HfZrGe2O8 [I-4], gallium-on-germanium substitution (site 2 of 2), sublattice concentration 1/4 | PBEsol (remark: doubtful: it includes the strain energy of another functional's geometry) | ΔE_sub: 1.5 eV
Zn2Ga3AlO8 [R-3m], neutral missing oxygen atom (next to 3 Ga and 1 Zn), relative to the pure elements, supercell of 28 atoms | PBEsol | formation enthalpy: 4.9 eV